DFT results

Crystal  Symmetry  Case  Method  Remark  Result  experiment
BiTi  Pm-3m  -  r2SCAN  -  mean atomic volume 21.6 Å^3/atom  -
rock-salt NbC  Fm-3m  +1.12% shear strain between [110] and [001]  HISS  -  calculated band gap E_g 0.00 eV  unstrained NbC (NaCl type, Fm-3m): band gap = 0 eV (a metal, no gap)
Ni4B3  Pnma  external pressure of 3 GPa  LDA  -  calculated band gap E_g 0.00 eV  -
manganese selenide  P63/mmc  -  PBEsol+DMFT  not the ground state  maximum dynamically screened moment of a d shell in the paramagnetic state 4.007 Bohr magnetons; largest instantaneous d-electron local moment 4.102 Bohr magnetons  -
ZnFeMnMo  F-43m  biaxial ε_∥ = -3%, (001) plane  MS2  doubtful  net magnetic moment μ 1.19 Bohr magnetons per atom  -
Sn2Hg2AsSb3  Cm  -  PBEsol+D3(BJ)  -  density of states within about 0.4 eV of the Fermi energy 0.173 states/eV per atom  -
Cd2Fe3Ti  P4/mmm  -  r²SCAN-L  doubtful  net magnetic moment μ 0.91 Bohr magnetons per atom  -
RuMnGe  P63/mmc  keeping the MnCoGe lattice  HISS  -  net magnetic moment μ 1.22 Bohr magnetons per atom  -
Cd3PbS3Se  P4/mmm  on the lattice of Cd3HgS3Se  TM  doubtful  589 nm extinction coefficient 0.827  -
InAg4La  Cmmm  -  PET-OMat-S (machine-learned potential)  -  lowest optical-branch frequency at the BZ center (negative for an imaginary mode) 24.53 cm-1  -
GaCo4Mg3  P4/mmm  -  PBEsol  -  bulk modulus K 116 GPa  -
In4Ag5Ni  C2/m  biaxial ε_∥ = +1.2%, (001) plane  optB88-vdW  -  density of states within about 0.2 eV of the Fermi energy 0.445 states/eV per atom  -
Pd3PtGe2Si2  P4mm  -  PET-OMat-S (machine-learned potential)  without LO-TO splitting  ω_max(Γ) 372 cm-1  -
Sn6CuCo  R-3  -  optPBE-vdW  -  density of states within about 0.2 eV of the Fermi energy 0.627 states/eV per atom  -
CrV6Ge  Pm-3  +2.4% strain applied along the [001] axis  r2SCAN  -  ρ 6.774 g/cm³; ⟨d_NN⟩ 2.371 Å; d_min(V–first shell) 2.259 Å; largest V–ligand distance in the first coordination shell 2.926 Å; average lateral strain -0.619 %  -
Al4CuIr3  P2/m  -  r2SCAN  -  reflectance at 589 nm 51.50 %; n at 589 nm 2.856; 589 nm extinction coefficient 2.947; n at 193 nm 2.002; 193 nm extinction coefficient 1.824  -